Simulation summary

Crystal	Space group	Case	Functional	Remark	Result
Ti₂CuAlPt	Amm2	-	SOGGA11	doubtful: it includes the strain energy of another functional's geometry	ΔEf -0.52 eV/atom
TiAgZn₆	P4/mmm	Zn-site Au (next to 2 Ag, 2 Ti and 8 Zn), site fraction 1/24	DFT (PBEsol)	-	substitution energy -0.50 eV